Q: What does DFT-r2SCAN give for Cu2ZnO4 (Fd-3m)?
A: The asymmetry parameter of the electric field gradient at O is 0.00, the unsigned quadrupole coupling constant (QCC) of O is 0.935 MHz and the highest O NQR frequency is 0.280 MHz.